First-principles data

crystal, space group, system, method, remark, result
H3PO4-mediated aqueous Si–O bond hydrolysis in the Si(NHSiH3)(OSiH3)(OH)-OSiH3 cluster model of SiO_xN_y, -, "3 further explicit waters, etchant at 1 mol/L, associative path", ωB97M-V/SMD//B3LYP-D4, this method missed its lab check, gas-phase electronic part of the Gibbs energy barrier at 25 °C 87.7 kJ/mol; continuum solvation part of the Gibbs energy barrier at 25 °C -84.4 kJ/mol; zero-point part of the Gibbs energy barrier at 25 °C 11.5 kJ/mol; thermal enthalpy part of the Gibbs energy barrier at 25 °C -5.3 kJ/mol; entropic (-TΔS) part of the Gibbs energy barrier at 25 °C 69.6 kJ/mol
TiAlN2, I41/amd, "H trapped at a vacancy of Ti, H next to 1 N, one Al atom moved from its own site to a site of Ti", PBEsol on rescaled r²SCAN geometries, "not checked against measurements; the lone vacancy reconstructs, with one Al atom moved from its own site to a site of Ti", "binding energy of interstitial H to the vacancy (positive if they attract, without zero-point energy) 2.16 eV; binding energy of interstitial H to the vacancy (positive if they attract, with zero-point energy from r2SCAN) 2.14 eV"
one Cu atom on substrate-free graphene with a hexagonal six-atom vacancy whose 6 undercoordinated edge atoms are exchanged for O, -, where it lands, r²SCAN+rVV10, -, Bader charge of Cu 0.09 e; Hirshfeld moment of Cu 0.77 μB; net spin moment 1 μB; shortest Cu-C distance 2.12 Å
3C-SiC, F-43m, "Co on Si's site, in its lowest form at each charge", r2SCAN, the spin is unsure; not checked against measurements, "relaxation volume (charge -1, Fermi level at the valence band top) 3.4 Å³; relaxation volume (charge -1, Fermi level at the conduction band bottom) 3.8 Å³; slope of the formation energy with tensile biaxial strain in the (001) plane (charge -1, Fermi level at the valence band top, minimum over orientations) -77 meV/%; slope of the formation energy with tensile biaxial strain in the (001) plane (charge -1, Fermi level at the valence band top, maximum over orientations) -40 meV/%; slope of the formation energy with tensile strain under uniaxial stress along [110] (charge -1, Fermi level at the valence band top, minimum over orientations) -41 meV/%; slope of the formation energy with tensile strain under uniaxial stress along [110] (charge -1, Fermi level at the valence band top, maximum over orientations) -21 meV/%"
gaseous GaH2(OMe), -, name: dihydrido(methoxo)gallium, CCSD(T)//ωB97X-D3(BJ), not checked against measurements, vertical ionization energy 10.36 eV; adiabatic ionization energy 9.57 eV; adiabatic electron affinity 0.22 eV; anion vertical detachment energy 1.08 eV
"B(OH)2–NHSiH3 + H3O⁺(aq) (B–N acid hydrolysis, SiBN cluster model)", -, "3 further explicit waters, etchant at 1 mol/L, associative path", ωB97M-V/SMD//B3LYP-D4, this method missed its lab check, gas-phase electronic part of the Gibbs energy barrier at 25 °C -69.6 kJ/mol; continuum solvation part of the Gibbs energy barrier at 25 °C 49.4 kJ/mol; zero-point part of the Gibbs energy barrier at 25 °C 14.0 kJ/mol; thermal enthalpy part of the Gibbs energy barrier at 25 °C -2.6 kJ/mol; entropic (-TΔS) part of the Gibbs energy barrier at 25 °C 57.1 kJ/mol
CH2CN(CH2)CH2 on the Si-terminated (111) surface of NiSi2, -, -, rev-vdW-DF2, -, shortest bond from adsorbate C to surface Si 1.93 Å; C-C bond length within the adsorbate 1.34 Å; C-N bond length within the adsorbate 1.44 Å
decomposition of surface-bound BH2F to surface-bound BH2 and fluorine adatom on W(110), -, -, optB88-vdW//rev-vdW-DF2, the same calculation in rev-vdW-DF2 missed its lab check, activation barrier from the adsorbed reactant 0.50 eV; energy of the transition state relative to the gas-phase reactant -1.56 eV
nitrogen-on-oxygen substitutional defect in amorphous indium-gallium-zinc oxide (In:Ga:Zn molar ratio of 4:2:3), -, "at an O site originally bonded to In at 2.07 Å, In at 2.10 Å, In at 2.17 Å, Fermi level at the conduction band minimum, against ½N2 and ½O2", HSE06 (relaxed in HSE06), "a learned potential made the glass; not checked against measurements, and a related check on crystals missed; one site in one model", formation energy (charge +1) 5.30 eV; formation energy (charge 0) 4.67 eV; formation energy (charge -1) 4.32 eV
gas-phase reaction GeCl3(NHiPr) → GeCl3 + NHiPr, -, -, a collision-limit estimate on CCSD(T)//PBE0-D3(BJ), not checked against measurements, log10 of an upper bound on the high-pressure rate constant in s⁻¹ (200 °C) -17.8; log10 of an upper bound on the high-pressure rate constant in s⁻¹ (300 °C) -11.2; log10 of an upper bound on the high-pressure rate constant in s⁻¹ (400 °C) -6.5
trivalent silicon defect (neighbors: 2 Ge + 1 Si) near the interface of Si-lattice-matched strained Si0.75Ge0.25(001) with a HfO2-on-SiO2 dielectric, -, "0.6 Å into the Si0.75Ge0.25 from interface 4, the lower (001) face of Si0.75Ge0.25 against SiO2, total charge 0, reaction: Si-H + HF → Si-F + H2", r2SCAN, one path at one site in one model; the products have a lower arrangement; only H's modes are counted; not checked against measurements, zero-point correction to the forward barrier (with hydrogen) -0.113 eV; zero-point correction to the forward barrier (with deuterium) -0.080 eV; zero-point correction to the reverse barrier (with hydrogen) 0.000 eV; zero-point correction to the reverse barrier (with deuterium) 0.000 eV; zero-point correction to the reaction energy (with hydrogen) -0.113 eV; zero-point correction to the reaction energy (with deuterium) -0.080 eV
amorphous SiO2 with 4.1 OH per nm², -, "surface O atom (bonded to Si, and to Mo of the adsorbate; 0.5 Å below the adsorbate-free surface's top heavy atom; one of 2 alike) beside the adsorbed product of the step O-H* + O-MoOCl3* → (O)2MoOCl2* + HCl (earlier: MoOCl4 binds at O-H and loses Cl as HCl), coverage 0.69 per nm²", r²SCAN on r²SCAN+rVV10 geometries, "one small patch, and a learned potential made the glass; the surface is metastable, as it has a lower form; the product may have lower forms", "Bader charge of O (ground state) -1.29 e; Bader charge of O (with the core hole, counting its charge) -0.80 e; range of the initial-state O 1s shifts over the like atoms (highest less lowest) 0.12 eV"
CH3C(N)NC(CH2)CH2O_ads on copper (111), -, -, r²SCAN+rVV10//rev-vdW-DF2, the same calculation in rev-vdW-DF2 missed its lab check, "formation energy (against CH4(g), H2O(g), NH3(g) and H2(g)) 7.30 eV"
a-InGaZnO4, -, "In atom (bonded to 5 O and 1 H; to 6 O without the defect; 1.98 Å from the defect) at an O vacancy holding two H (charge 0; as two H on metals; the missing O was bonded to 2 In and 1 Zn; nearest metals In at 2.0 Å, In at 2.4 Å, Zn at 3.2 Å, Ga at 3.3 Å and Ga at 3.6 Å)", r2SCAN, "such values missed their lab check, which had only other elements; a learned potential made the glass", quadrupole coupling C_Q of ¹¹⁵In 218 MHz; field-gradient asymmetry η 0.23
zinc-blende GaP, F-43m, "Cd on Ga's site next to interstitial H, charge 0, C3v symmetry, atom: the defect's H, with 1 P and 1 Cd as neighbours", r2SCAN, -, bond angle P-H-Cd 179 degrees
gas-phase bond fission of GeH2F yielding GeHF + H, -, -, B2GP-PLYP-D3(BJ)//ωB97X-D3(BJ), not checked against measurements, bond dissociation energy at 0 K 1.81 eV